crystal; symmetry; case; method; remark; result
VNbMo6; Amm2; -; HSE06; doubtful: it includes the strain energy of another functional's geometry; formation energy -0.09 eV/atom
RuCu2; Cmcm; -; r²SCAN-L; -; volume 12.7 Å^3/atom
CaPt3Ga4; P4/mmm; on the lattice of SrPt3Ga4; PBEsol; -; "basal-plane ρe-ph at 300 K 17.39 micro-ohm cm; c-axis resistivity due to electron-phonon scattering at 300 K 28.46 micro-ohm cm; electron-phonon coupling strength λ 0.610; 300 K electron mean free path 6.161 nm"
ZnHgTe2; P3m1; +3% biaxial strain in the (11-20) plane; Stillinger-Weber (force field); without LO-TO splitting; maximum zone-center phonon frequency (no LO-TO splitting) 262 cm⁻¹